Calculated properties

nickel disilicide in Fm-3m, CaF2-type, under uniaxial tensile stress along [111] by r²SCAN (remark: past the first instability in r2SCAN) -> strain perpendicular to both the pulling direction and [1-10] at 27.5% axial extension -5.7 %, strain perpendicular to both the pulling direction and [1-10] at 30% axial extension -6.3 %, strain perpendicular to both the pulling direction and [1-10] at 32.5% axial extension -7.2 %
a free-standing (010) film of 6 cation layers cut from monoclinic (P21/c) ZrO2, with 2 H2O taken up on each face per 27 Å² cell by HSE06 on r²SCAN+rVV10 geometries (remark: not checked against measurements; sensitive to the arrangement of H; the k-mesh can miss a band edge) -> electron affinity (EA) based on the bulk conduction band edge, averaged over the top and bottom surfaces 1.58 eV
substitutional W on the Hf site near the interface of amorphous HfO2 on monolayer WSe2, at a depth of 5.9 Å in amorphous HfO2 from interface 1, 7-fold coordinated by O by TASK (remark: one site in one model; not converged with the cell's size; the same calculation in HSE06 missed its lab check) -> effective U for charge state 0 1.80 eV
gas-phase oxygen transfer Rh(MeCp) + N2O → RhO(MeCp) + N2 by ωB97M-V//ωB97X-D3(BJ) (remark: this method missed its lab check on transition metals' reaction enthalpies) -> heat of reaction ΔH at 298 K -257.5 kJ/mol, reaction Gibbs energy ΔrG at 100 °C and 1 bar -252.6 kJ/mol, reaction Gibbs energy ΔrG at 200 °C and 1 bar -250.9 kJ/mol, reaction Gibbs energy ΔrG at 300 °C and 1 bar -249.2 kJ/mol, reaction Gibbs energy ΔrG at 400 °C and 1 bar -247.5 kJ/mol